First-principles data

1. Sn diffusion along the coincidence interface of Cu(111) with Ti-terminated TiN(111), matched at 4:3 surface cells, rotated by 30°, TiN strained by -2.4% and -2.4%: DFT-PBEsol (remark: the same calculation in r2SCAN missed its lab check; an idealized interface) activation enthalpy of diffusion in the [-101] direction, including any defect formation enthalpy 1.59 eV, activation enthalpy of diffusion in the [1-21] direction, including any defect formation enthalpy 1.59 eV, change in diffusion activation energy from bulk to boundary (direction of lowest activation energy) -0.18 eV, activation energy in the easiest direction minus the bulk value, plus the segregation energy -0.56 eV
2. O diffusion along the coincidence interface of Ir(111) with N-terminated wurtzite AlN(000-1), matched at 4:3 surface cells, rotated by 30°, AlN strained by 1% and 1%: RPBE (remark: the same calculation in r2SCAN missed its lab check; an idealized interface; metastable, as the host can rebuild around the defect) activation enthalpy of diffusion in the [-101] direction, including any defect formation enthalpy 0.81 eV, activation enthalpy of diffusion in the [1-21] direction, including any defect formation enthalpy 0.81 eV, change in diffusion activation energy from bulk to boundary (direction of lowest activation energy) -1.82 eV, activation energy in the easiest direction minus the bulk value, plus the segregation energy -3.75 eV
3. Cu diffusion along the coincidence interface of Ru(0001) with Al-terminated α-Al2O3(0001), matched at 3:1 surface cells, rotated by 30°, Al2O3 strained by -1.6% and -1.6%: DFT (r2SCAN) (remark: this method missed its lab check; an idealized interface; the cell's two interfaces act on each other across the thin layer) activation enthalpy of diffusion in the [2-1-10] direction, including any defect formation enthalpy 3.46 eV, activation enthalpy of diffusion in the [01-10] direction, including any defect formation enthalpy 3.46 eV
4. H diffusion along the coincidence interface of Mo(110) with Ti(0001), matched at 15:14 surface cells, rotated by 0.4°, Ti strained by 1.4% and -0.6%: RPBE (remark: the same calculation in r2SCAN missed its lab check; an idealized interface; the defect probably lies lower away from the interface; a lower structure of the clean boundary exists) activation enthalpy of diffusion in the [-111] direction, including any defect formation enthalpy 0.42 eV, activation enthalpy of diffusion in the [1-12] direction, including any defect formation enthalpy 0.31 eV, change in diffusion activation energy from bulk to boundary (direction of lowest activation energy) 0.15 eV, activation energy in the easiest direction minus the bulk value, plus the segregation energy -0.89 eV
5. intergranular diffusion of silver along the Σ3(112)[1-10] symmetrical tilt boundary of bcc molybdenum: DFT (r2SCAN) (remark: this method missed its lab check) activation enthalpy of diffusion in the [1-10] direction, including any defect formation enthalpy 3.92 eV, activation enthalpy of diffusion in the [11-1] direction, including any defect formation enthalpy 3.75 eV, change in diffusion activation energy from bulk to boundary (direction of lowest activation energy) -0.21 eV, activation energy in the easiest direction minus the bulk value, plus the segregation energy -0.60 eV
6. Al grain-boundary diffusion in fcc Ir along the Σ5 (310)[001] symmetric tilt boundary: DFT (r2SCAN) (remark: this method missed its lab check) activation enthalpy of diffusion in the [001] direction, including any defect formation enthalpy 2.66 eV, activation enthalpy of diffusion in the [1-30] direction, including any defect formation enthalpy 2.35 eV, change in diffusion activation energy from bulk to boundary (direction of lowest activation energy) -1.76 eV, activation energy in the easiest direction minus the bulk value, plus the segregation energy -1.94 eV
7. Hf diffusing along the Ir(111)/TiN(111) CSL interface (Ti termination), matched at 16:13 surface cells, rotated by 13.9°, TiN strained by 0.8% and 0.8%: DFT (r2SCAN) (remark: this method missed its lab check; an idealized interface; metastable, as the host can rebuild around the defect) activation enthalpy of diffusion in the [-101] direction, including any defect formation enthalpy 3.61 eV, activation enthalpy of diffusion in the [1-21] direction, including any defect formation enthalpy 3.61 eV, change in diffusion activation energy from bulk to boundary (direction of lowest activation energy) -0.57 eV, activation energy in the easiest direction minus the bulk value, plus the segregation energy -0.52 eV
8. bulk diffusion of O in Ru: rev-vdW-DF2 (remark: the same calculation in r2SCAN missed its lab check) diffusion activation energy Q, including any defect formation 1.01 eV
9. Ru diffusion along the fcc Rh Σ3[1-10](112) STGB: RPBE (remark: the same calculation in r2SCAN missed its lab check) activation enthalpy of diffusion in the [1-10] direction, including any defect formation enthalpy 2.54 eV, activation enthalpy of diffusion in the [11-1] direction, including any defect formation enthalpy 2.52 eV
10. Ti transport along the Σ5 (001) twist grain boundary in fcc Al: DFT (r2SCAN) (remark: this method missed its lab check; may depend on the cell's width) activation enthalpy of diffusion in the [310] direction, including any defect formation enthalpy 1.88 eV, change in diffusion activation energy from bulk to boundary (direction of lowest activation energy) -0.44 eV, activation energy in the easiest direction minus the bulk value, plus the segregation energy -0.70 eV
11. Si diffusion along the Cu(111)/Ru(0001) coincidence interface, matched at 13:12 surface cells, rotated by 16.1°, Ru strained by -2.7% and -2.7%: RPBE (remark: the same calculation in r2SCAN missed its lab check; an idealized interface) activation enthalpy of diffusion in the [-101] direction, including any defect formation enthalpy 1.30 eV, activation enthalpy of diffusion in the [1-21] direction, including any defect formation enthalpy 1.30 eV, change in diffusion activation energy from bulk to boundary (direction of lowest activation energy) -0.26 eV, activation energy in the easiest direction minus the bulk value, plus the segregation energy -0.76 eV
12. Cu diffusion along the coincidence interface of Ru(0001) with Ta-terminated WC-type TaN(0001), matched at 16:13 surface cells, rotated by 13.9°, TaN strained by 2.2% and 2.2%: DFT (r2SCAN) (remark: this method missed its lab check; an idealized interface; metastable, as the host can rebuild around the defect) activation enthalpy of diffusion in the [2-1-10] direction, including any defect formation enthalpy 3.86 eV, activation enthalpy of diffusion in the [01-10] direction, including any defect formation enthalpy 3.86 eV, change in diffusion activation energy from bulk to boundary (direction of lowest activation energy) -0.88 eV, activation energy in the easiest direction minus the bulk value, plus the segregation energy -1.62 eV